Computed values

monoclinic HfO2 (space group P21/c), Mg on Hf's site next to Y on Hf's site, charge 0, spin 1/2, about C1 symmetry, nucleus: Mg with 6 O at 1.98 to 2.30 Å, part of the defect, 2.3 Å from the atom with the most spin by hybrid DFT (HSE06) => ∫(ρ↑ − ρ↓) dV over the atom's Voronoi cell 0.001 electrons